* monoclinic hafnia in #14, Sr-S pair (Sr_Hf–S_O), charge -1, spin 1/2, on the O site with 3 Hf at a mean 2.08 Å, about C1 symmetry, nucleus: S with 2 O at 2.33 to 2.56 Å, 3 Hf at 2.44 to 2.73 Å and 1 Sr at 2.92 Å, part of the defect and with the most spin: HSE (remark: this charge is never the stable one) ³³S quadrupolar coupling constant C_Q -30.7 MHz, EFG asymmetry parameter η 0.11, atomic spin population (Voronoi partitioning) 0.576 electrons, PAW-sphere s spin population of the atom 0.015 electrons, p-projected spin magnetization within the atom's PAW sphere 0.378 electrons, d-orbital spin population in the atom's PAW sphere 0.004 electrons
* aluminum nitride (AlN), vacancy-S pair (V_Al–S_N), charge +1, spin 3/2, about Cs symmetry, nucleus: S with 3 Al at 2.26 to 2.30 Å, part of the defect, 2.93 Å from the atom with the most spin: PBEsol on HSE06 geometries (remark: the ground state is unsure) ³³S quadrupolar coupling constant C_Q -6.18 MHz, atomic spin population (Voronoi partitioning) 0.219 electrons
* monoclinic zirconium dioxide, S substituting for O (S_O), charge +3, spin 1/2, on the O site with 3 Zr at a mean 2.09 Å, about C1 symmetry, nucleus: S with 1 O at 1.64 Å and 4 Zr at 2.52 to 3.09 Å, part of the defect and with the most spin: r2SCAN on HSE06 geometries (remark: this charge is never the stable one; the sign means little, as η is near 1) ³³S quadrupolar coupling constant C_Q 42.7 MHz
* 4H-SiC in P63mc, S on C's site next to a vacancy of C, 4H polytype, charge +1, spin 1/2, on the hexagonal site of C and the quasi-cubic site of C, about Cs symmetry, nucleus: S with 4 Si at 2.15 to 2.44 Å, part of the defect, 3.48 Å from the atom with the most spin: HSE ³³S quadrupolar coupling constant C_Q 8.05 MHz, EFG asymmetry parameter η 0.36, atomic spin population (Voronoi partitioning) -0.003 electrons, PAW-sphere s spin population of the atom -0.001 electrons, p-projected spin magnetization within the atom's PAW sphere -0.002 electrons, d-orbital spin population in the atom's PAW sphere -0.001 electrons
* silicon (Si), substitutional S atom (S_Si), charge +1, spin 1/2, about Td symmetry, nucleus: S with 4 Si at 2.44 Å, part of the defect, 2.44 Å from the atom with the most spin: HSE ³³S quadrupolar coupling constant C_Q 0.00 MHz, atomic spin population (Voronoi partitioning) 0.042 electrons, PAW-sphere s spin population of the atom 0.058 electrons, p-projected spin magnetization within the atom's PAW sphere -0.020 electrons, d-orbital spin population in the atom's PAW sphere 0.001 electrons